First-principles data

Formula	Space group	Case	Theory	Result
Co6Ga5Al	Cmmm	neutral gallium vacancy (V_Ga) (site 2 of 3), 36-atom cell	GAM	density of electronic states g(E) within roughly 0.4 eV on either side of the Fermi level 0.533 states/eV per atom
Fe7B3	P63mc	phosphorus atom occupying a boron lattice site (P_B), 1 in 12	DFT-PBEsol	density of electronic states g(E) within roughly 0.4 eV on either side of the Fermi level 0.864 states/eV per atom; spin polarization near E_F -14.55 %; net μ_spin per cell 48.03 μB; largest local magnetic moment (spin contribution) 1.937 μB
Ga5N2PAs2	R3m	-	DFT-r2SCAN	E_f -0.23 eV/atom
WC-type ZrTe	-	indium atom occupying a zirconium lattice site (In_Zr), 1 in 18	DFT-PBEsol	energy of substitution 2.97 eV